| formula | case | method | remark | activation barrier from the adsorbed reactant [eV] | energy of the transition state relative to the gas-phase reactant [eV] | energy of the transition state less that on the clean surface, both relative to the gas [eV] |
|---|---|---|---|---|---|---|
| the reaction Ru(C2H5)Cp(CO)2* → RuCp(CO)2* + C2H5* on Ru(0001) precovered with 7.5 CO per nm² | 1.59 nm² cell | r²SCAN+rVV10//rev-vdW-DF2 | the same calculation in rev-vdW-DF2 missed its lab check on clean surfaces' barriers | 0.44 | -2.49 | 0.42 |